Simulation summary

amorphous form of InGaZnO₄, Ga atom (bonded to 5 O; 2.88 Å from the defect) at interstitial H (charge -1; as H on metal; nearest metals Ga at 1.8 Å, In at 2.0 Å, Ga at 2.9 Å, In at 2.9 Å and In at 3.0 Å) by r2SCAN (remark: such values missed their lab check; a learned potential made the glass; usually not the lowest form at this charge; the sign means little, as η is near 1) => quadrupole interaction constant C_Q of the ⁷¹Ga nucleus 17.8 MHz, EFG asymmetry parameter η 0.90